DFT results

When Mn3GeH [Pm-3m] (element: H) is calculated with DFT (r2SCAN), the binding energy averaged over all H atoms in the crystal is 0.19 eV per atom, the volume change upon hydrogen uptake relative to the hydrogen-free structure is 2.9 %, the energy above the convex hull of competing phases for the host emptied of all hydrogen is 16 meV per atom, the magnitude of the volume expansion relative to the H-free host is 2.9 % and the mean hydrogen binding energy is 0.19 eV.